Computed values

crystal & symmetry & method & result \\
\hline
BaTe$_3$Ti & No. 194 & r2SCAN+rVV10 & imaginary part of the dielectric constant due to interband transitions at 0.5 eV 12; imaginary part of the dielectric constant due to interband transitions at 0.75 eV 12; imaginary part of the dielectric constant due to interband transitions at 1 eV 13; imaginary part of the dielectric constant due to interband transitions at 1.25 eV 12; imaginary part of the dielectric constant due to interband transitions at 1.5 eV 9.5; imaginary part of the dielectric constant due to interband transitions at 2 eV 7.4 \\
BiSn$_2$Te & No. 141 & r2SCAN+rVV10 & imaginary part of the dielectric constant due to interband transitions at 0.5 eV 78; imaginary part of the dielectric constant due to interband transitions at 0.75 eV 34; imaginary part of the dielectric constant due to interband transitions at 1 eV 65; imaginary part of the dielectric constant due to interband transitions at 1.25 eV 59; imaginary part of the dielectric constant due to interband transitions at 1.5 eV 49; imaginary part of the dielectric constant due to interband transitions at 2 eV 28 \\
Ba$_2$GaSn$_2$ & No. 12 & r²SCAN & imaginary part of the dielectric constant due to interband transitions at 3 eV 16; imaginary part of the dielectric constant due to interband transitions at 5 eV 5.3 \\
Al$_2$ScY & No. 123 & r²SCAN & imaginary part of the dielectric constant due to interband transitions at 3 eV 16; imaginary part of the dielectric constant due to interband transitions at 5 eV 5.0 \\
χ-phase Re$_{24}$Sc$_5$ & - & r²SCAN & imaginary part of the dielectric constant due to interband transitions at 3 eV 26; imaginary part of the dielectric constant due to interband transitions at 5 eV 17 \\
InNi$_4$Y$_4$ & No. 12 & r²SCAN & imaginary part of the dielectric constant due to interband transitions at 0.5 eV 81; imaginary part of the dielectric constant due to interband transitions at 0.75 eV 49; imaginary part of the dielectric constant due to interband transitions at 1 eV 33; imaginary part of the dielectric constant due to interband transitions at 1.25 eV 28; imaginary part of the dielectric constant due to interband transitions at 1.5 eV 24; imaginary part of the dielectric constant due to interband transitions at 2 eV 19 \\
HfPZr & No. 62 & r²SCAN & imaginary part of the dielectric constant due to interband transitions at 0.5 eV 45; imaginary part of the dielectric constant due to interband transitions at 0.75 eV 32; imaginary part of the dielectric constant due to interband transitions at 1 eV 30; imaginary part of the dielectric constant due to interband transitions at 1.25 eV 29; imaginary part of the dielectric constant due to interband transitions at 1.5 eV 25; imaginary part of the dielectric constant due to interband transitions at 2 eV 20 \\
La2RhGa3 & Cm & r²SCAN & imaginary part of the dielectric constant due to interband transitions at 3 eV 13; imaginary part of the dielectric constant due to interband transitions at 5 eV 7.8 \\